Calculated properties

Formula & Space group & System & measured & Theory & Remark & Mean lattice thermal conductivity at 300 K [W/(m K)] & Lattice thermal conductivity across the c axis at 300 K [W/(m K)] & Lattice thermal conductivity along the c axis at 300 K [W/(m K)] & Mean lattice thermal conductivity at 300 K with a single isotope of each element [W/(m K)] \\
\hline
delafossite ScCuO$_{2}$ & R-3m & - & - & PET-MAD-S 1.6 (machine-learned potential) & - & 25.55 & 19.37 & 37.92 & 26.09 \\
tetragonal Al$_{2}$InBN$_{4}$ & P-42m & - & - & PET-OMAD-S (machine-learned potential) & - & 47.45 & 48.92 & 44.49 & 47.88 \\
trigonal ordered Sc$_{0.5}$In$_{0.25}$Al$_{0.25}$N & P3m1 & under 4 GPa pressure & - & PET-OMAD-S (machine-learned potential) & doubtful: the cell's symmetry or starting geometry may have kept it from a lower structure & 34.29 & 41.92 & 19.01 & 34.35 \\
GaSb & - & -1% (001) biaxial strain & unstrained GaSb (zincblende, F-43m): thermal conductivity = 33 W/(m K) (298 K), thermal conductivity = 0.32 W/(cm K), or 32 W/(m K) (single crystal, 300 K), thermal conductivity = 0.33 W/(cm K) & r2SCAN & - & 38.19 & 37.94 & 38.70 & 39.21 \\